## reaction [ReO2F3(H2O)] + HF ⇌ [ReO2F3(HF)] + H2O in aqueous solution
ωB97M-V/SMD//B3LYP-D4 with no outer waters results
remark: not checked against measurements, and ωB97M-V/SMD's mean absolute error on binding constants is 8.1 log units
log10 of the equilibrium constant at 25 °C: -7.8
standard Gibbs energy of reaction at 25 °C: 44.3 kJ/mol

## aqueous equilibrium [AsO2(OH)2]⁻ + C2H2O4 ⇌ [As(C2O4)(OH)4]⁻, ligand, in any protonation state: oxalate
ωB97M-V/SMD//B3LYP-D4 with 12 explicit outer waters plus a DLPNO-CCSD(T) correction found without them results
remark: not checked against measurements, and ωB97M-V/SMD's mean absolute error on binding constants is 1.8 log units
log10 of the equilibrium constant at 25 °C: -5.2

## reaction [Sb(OH)4]⁻ + H4SiO4 ⇌ [Sb(H2SiO4)(OH)2(H2O)]⁻ + H2O in aqueous solution, ligand, in any protonation state: silicate
PBE0-D3(BJ)/SMD//B3LYP-D4 with no outer waters results
remark: not checked against measurements, and ωB97M-V/SMD's mean absolute error on binding constants is 8.1 log units
log10 of the equilibrium constant at 25 °C: 3.4

## the aqueous equilibrium [Hf(OH)2(H2O)6]²⁺ + C4H6O6 ⇌ [Hf(C4H4O6)(H2O)6]²⁺ + 2 H2O, ligand, in any protonation state: L-tartrate
ωB97M-V/SMD//B3LYP-D4 with no outer waters results
remark: not checked against measurements, and ωB97M-V/SMD's mean absolute error on binding constants is 8.1 log units
log10 of the equilibrium constant at 25 °C: 7.7
standard Gibbs energy of reaction at 25 °C: -43.7 kJ/mol

## complexation equilibrium [MoOCl2(H2O)3] + H⁺ + Cl⁻ ⇌ [MoCl3(OH)(H2O)2] + H2O in aqueous medium
ωB97M-V/SMD//B3LYP-D4 with 12 explicit outer waters results
remark: not checked against measurements, and ωB97M-V/SMD's mean absolute error on binding constants is 1.8 log units
log10 of the equilibrium constant at 25 °C: -3.2
standard Gibbs energy of reaction at 25 °C: 18.0 kJ/mol

## aqueous equilibrium [SbCl(OH)2] + Cl⁻ + H⁺ ⇌ [SbCl2(OH)(H2O)]
r2SCAN-D4/SMD//B3LYP-D4 with 12 explicit outer waters results
remark: not checked against measurements, and ωB97M-V/SMD's mean absolute error on binding constants is 1.8 log units
log10 of the equilibrium constant at 25 °C: -0.1

## reaction [TaO(OH)3(H2O)2] + C4H7NO4 ⇌ [Ta(C4H5NO4)(OH)3] + 3 H2O in aqueous solution, ligand, in any protonation state: iminodiacetate
r2SCAN-D4/SMD//B3LYP-D4 with no outer waters results
remark: not checked against measurements, and ωB97M-V/SMD's mean absolute error on binding constants is 8.1 log units
log10 of the equilibrium constant at 25 °C: 12.6

## reaction [VOF3(OH)(H2O)]⁻ + HF ⇌ [VOF4(H2O)]⁻ + H2O in aqueous solution
ωB97M-V/SMD//B3LYP-D4 with 12 explicit outer waters results
remark: not checked against measurements, and ωB97M-V/SMD's mean absolute error on binding constants is 1.8 log units
log10 of the equilibrium constant at 25 °C: 4.1
standard Gibbs energy of reaction at 25 °C: -23.2 kJ/mol

## reaction [ZrF(OH)3(H2O)2] + HF ⇌ [ZrF2(OH)2(H2O)2] + H2O in aqueous solution
ωB97M-V/SMD//B3LYP-D4 with 12 explicit outer waters plus a DLPNO-CCSD(T) correction found without them results
remark: not checked against measurements, and ωB97M-V/SMD's mean absolute error on binding constants is 1.8 log units
log10 of the equilibrium constant at 25 °C: 8.9

## the aqueous equilibrium [Zr(C2H3O2)(OH)3(H2O)2] + C2H4O2 ⇌ [Zr(C2H3O2)2(OH)2(H2O)] + 2 H2O, ligand, in any protonation state: acetate
ωB97M-V/SMD//B3LYP-D4 with no outer waters results
remark: not checked against measurements, and ωB97M-V/SMD's mean absolute error on binding constants is 8.1 log units
log10 of the equilibrium constant at 25 °C: 4.4
standard Gibbs energy of reaction at 25 °C: -25.3 kJ/mol

## the aqueous equilibrium [Zr(OH)4(H2O)2] + HNO2 ⇌ [Zr(NO2)(OH)3(H2O)2] + H2O, ligand, in any protonation state: nitrite
DLPNO-CCSD(T)/CBS//B3LYP-D4 plus ωB97M-V/SMD solvation with no outer waters results
remark: not checked against measurements, and ωB97M-V/SMD's mean absolute error on binding constants is 8.1 log units
log10 of the equilibrium constant at 25 °C: 3.4

## reaction [Si(C2H4NO2)(OH)3] + C2H5NO2 ⇌ [Si(C2H4NO2)2(OH)2] + H2O in aqueous solution, ligand, in any protonation state: glycinate
r2SCAN-D4/SMD//B3LYP-D4 with 12 explicit outer waters results
remark: not checked against measurements, and ωB97M-V/SMD's mean absolute error on binding constants is 1.8 log units
log10 of the equilibrium constant at 25 °C: -0.5

## aqueous-phase ligand substitution step [HfF4(OH)2]²⁻ + HF ⇄ [HfF5(OH)]²⁻ + H2O
r2SCAN-D4/SMD//B3LYP-D4 with 12 explicit outer waters results
remark: not checked against measurements, and ωB97M-V/SMD's mean absolute error on binding constants is 1.8 log units
log10 of the equilibrium constant at 25 °C: 6.2

## the aqueous equilibrium [MoOF2(OH)(H2O)2] + HF ⇌ [MoOF3(H2O)2] + H2O
LC-ωPBE-D3(BJ)/SMD//B3LYP-D4 with no outer waters results
remark: not checked against measurements, and ωB97M-V/SMD's mean absolute error on binding constants is 8.1 log units; a structure keeps a stray imaginary mode
log10 of the equilibrium constant at 25 °C: 7.5

## the aqueous equilibrium [VO(OH)3] + H4SiO4 ⇌ [VO(H3SiO4)(OH)2] + H2O, ligand, in any protonation state: silicate
r2SCAN-D4/SMD//B3LYP-D4 with 12 explicit outer waters results
remark: not checked against measurements, and ωB97M-V/SMD's mean absolute error on binding constants is 1.8 log units
log10 of the equilibrium constant at 25 °C: 2.0

## reaction [MoOF4(H2O)]⁻ + HF ⇌ [MoF5(OH)]⁻ + H2O in aqueous solution
PBE0-D3(BJ)/SMD//B3LYP-D4 with no outer waters results
remark: not checked against measurements, and ωB97M-V/SMD's mean absolute error on binding constants is 8.1 log units
log10 of the equilibrium constant at 25 °C: -8.7

## the aqueous equilibrium [NbO(OH)3(H2O)2] + C2H4O2 ⇌ [NbO(C2H3O2)(OH)2(H2O)] + 2 H2O, ligand, in any protonation state: acetate
ωB97M-V/SMD//B3LYP-D4 with 12 explicit outer waters plus a DLPNO-CCSD(T) correction found without them results
remark: not checked against measurements, and ωB97M-V/SMD's mean absolute error on binding constants is 1.8 log units
log10 of the equilibrium constant at 25 °C: 0.9

## the aqueous equilibrium [SbF5(OH)]⁻ + HF ⇌ [SbF6]⁻ + H2O
LC-ωPBE-D3(BJ)/SMD//B3LYP-D4 with no outer waters results
remark: not checked against measurements, and ωB97M-V/SMD's mean absolute error on binding constants is 8.1 log units
log10 of the equilibrium constant at 25 °C: 3.3

## reaction [TeO(OH)5]⁻ + C2H5NO2 ⇌ [TeO(C2H4NO2)(OH)4]⁻ + H2O in aqueous solution, ligand, in any protonation state: glycinate
r2SCAN-D4/SMD//B3LYP-D4 with no outer waters results
remark: not checked against measurements, and ωB97M-V/SMD's mean absolute error on binding constants is 8.1 log units
log10 of the equilibrium constant at 25 °C: -2.7

## the aqueous equilibrium [Si(OH)4] + C7H6O3 ⇌ [Si(C7H5O3)(OH)3] + H2O, ligand, in any protonation state: salicylate
r2SCAN-D4/SMD//B3LYP-D4 with no outer waters results
remark: not checked against measurements, and ωB97M-V/SMD's mean absolute error on binding constants is 8.1 log units
log10 of the equilibrium constant at 25 °C: -3.2

## complexation equilibrium [Sb(OH)3] + H⁺ + Cl⁻ ⇌ [SbCl(OH)2] + H2O in aqueous medium
PBE0-D3(BJ)/SMD//B3LYP-D4 with no outer waters and a literature proton hydration energy results
remark: not checked against measurements, and ωB97M-V/SMD's mean absolute error on binding constants is 8.1 log units
log10 of the equilibrium constant at 25 °C: 9.6

## the aqueous equilibrium [Ti(OH)4(H2O)2] + CH2O2 ⇌ [TiO(CHO2)(OH)(H2O)3] + H2O, ligand, in any protonation state: formate
PBE0-D3(BJ)/SMD//B3LYP-D4 with no outer waters results
remark: not checked against measurements, and ωB97M-V/SMD's mean absolute error on binding constants is 8.1 log units
log10 of the equilibrium constant at 25 °C: 3.3

## the aqueous equilibrium [Ge(OH)4] + C3H6O3 ⇌ [Ge(C3H4O3)(OH)2(H2O)] + H2O, ligand, in any protonation state: L-lactate
ωB97M-V/SMD//B3LYP-D4 with 12 explicit outer waters results
remark: not checked against measurements, and ωB97M-V/SMD's mean absolute error on binding constants is 1.8 log units
log10 of the equilibrium constant at 25 °C: 5.3
standard Gibbs energy of reaction at 25 °C: -30.2 kJ/mol

## reaction [B(OH)3] + C2H2O4 ⇌ [B(C2O4)(OH)(H2O)] + H2O in aqueous solution, ligand, in any protonation state: oxalate
LC-ωPBE-D3(BJ)/SMD//B3LYP-D4 with no outer waters results
remark: not checked against measurements, and ωB97M-V/SMD's mean absolute error on binding constants is 8.1 log units
log10 of the equilibrium constant at 25 °C: -3.9

## the aqueous equilibrium [Ta(C2O4)(OH)3(H2O)] + C2H2O4 ⇌ [TaO(C2HO4)(C2O4)(H2O)2] + H2O, ligand, in any protonation state: oxalate
PBE0-D3(BJ)/SMD//B3LYP-D4 with no outer waters results
remark: not checked against measurements, and ωB97M-V/SMD's mean absolute error on binding constants is 8.1 log units
log10 of the equilibrium constant at 25 °C: -3.8

## the aqueous equilibrium [TaF(OH)5]⁻ + HF ⇌ [TaF2(OH)4]⁻ + H2O
DLPNO-CCSD(T)/CBS//B3LYP-D4 plus ωB97M-V/SMD solvation with no outer waters results
remark: not checked against measurements, and ωB97M-V/SMD's mean absolute error on binding constants is 8.1 log units
log10 of the equilibrium constant at 25 °C: 10.1

## aqueous-phase ligand substitution step [Hf(OH)6]²⁻ + H4SiO4 ⇄ [Hf(H3SiO4)(OH)5]²⁻ + H2O, ligand, in any protonation state: silicate
ωB97M-V/SMD//B3LYP-D4 with 12 explicit outer waters plus a DLPNO-CCSD(T) correction found without them results
remark: not checked against measurements, and ωB97M-V/SMD's mean absolute error on binding constants is 1.8 log units; a structure keeps a stray imaginary mode
log10 of the equilibrium constant at 25 °C: 5.2

## the aqueous equilibrium [WO4]²⁻ + Cl⁻ + H2O + H⁺ ⇌ [WO2Cl(OH)3]²⁻
ωB97M-V/C-PCM//B3LYP-D4 with no outer waters and a literature proton hydration energy results
remark: not checked against measurements, and ωB97M-V/SMD's mean absolute error on binding constants is 8.1 log units
log10 of the equilibrium constant at 25 °C: 5.7

## reaction [NbO(O2)(OH)(H2O)3] + H2O2 ⇌ [Nb(O2)2(OH)(H2O)3] + H2O in aqueous solution, ligand, in any protonation state: peroxide
PBE0-D3(BJ)/SMD//B3LYP-D4 with no outer waters results
remark: not checked against measurements, and ωB97M-V/SMD's mean absolute error on binding constants is 8.1 log units
log10 of the equilibrium constant at 25 °C: 2.9

## reaction [Si(OH)4] + C3H6O3 ⇌ [Si(C3H5O3)(OH)3] + H2O in aqueous solution, ligand, in any protonation state: L-lactate
r2SCAN-D4/SMD//B3LYP-D4 with 12 explicit outer waters results
remark: not checked against measurements, and ωB97M-V/SMD's mean absolute error on binding constants is 1.8 log units
log10 of the equilibrium constant at 25 °C: -2.5

## reaction [Zr(OH)4(H2O)2] + C2H5NO2 ⇌ [Zr(C2H4NO2)(OH)3(H2O)] + 2 H2O in aqueous solution, ligand, in any protonation state: acetohydroxamate
PBE0-D3(BJ)/SMD//B3LYP-D4 with no outer waters results
remark: not checked against measurements, and ωB97M-V/SMD's mean absolute error on binding constants is 8.1 log units
log10 of the equilibrium constant at 25 °C: 10.0

## reaction [Hf(HO2)(OH)3(H2O)2] + H2O2 ⇌ [Hf(HO2)2(OH)2(H2O)2] + H2O in aqueous solution, ligand, in any protonation state: peroxide
r2SCAN-D4/SMD//B3LYP-D4 with no outer waters results
remark: not checked against measurements, and ωB97M-V/SMD's mean absolute error on binding constants is 8.1 log units
log10 of the equilibrium constant at 25 °C: 0.1